V₁₂MgCa₃O₃₂ (space group C2/m)
functional: DFT-HSE06
remark: the magnetic order is undecided
max. atomic moment: 0.77 μ_B
spontaneous magnetization: 0.07 T
lowest energy among non-FM spin configurations, referenced to FM: 0.0 meV per magnetic atom

La7Y24VO48 (space group R-3)
functional: DFT-HSE06
remark: the magnetic order is undecided
max. atomic moment: 1.63 μ_B
spontaneous magnetization: 0.02 T

RhBi₄Ge₅O₁₈ (space group P1)
functional: DFT-r2SCAN
remark: the magnetic order is undecided
max. atomic moment: 0.44 μ_B
spontaneous magnetization: 0.03 T
lowest energy among non-FM spin configurations, referenced to FM: 0.0 meV per magnetic atom

CoBaSi₂ (space group Cmcm)
functional: DFT-r2SCAN
max. atomic moment: 1.33 μ_B
spontaneous magnetization: 0.00 T
abs((N_↑ − N_↓)/(N_↑ + N_↓)) at E_F: 0.00 %
lowest energy among non-FM spin configurations, referenced to FM: -30 meV per magnetic atom